First-principles data

DD-RSH-CAM+SOC gives In3GaSe2S2 in R3m (+3% uniaxial strain along [11-20], other dimensions held) a theoretical bandgap energy of 1.50 eV. DFT-HSE06 gives TiV2Au in F-43m a theoretical bandgap energy of 0.00 eV. DFT-PBEsol gives NaAg2GaCl6 in R3 (in the unit cell of NaAg2InCl6) a theoretical bandgap energy of 1.68 eV. r2SCAN+rVV10 gives MgCr2O5 in Cmcm (in the unit cell of MgV2O5) a theoretical bandgap energy of 0.00 eV.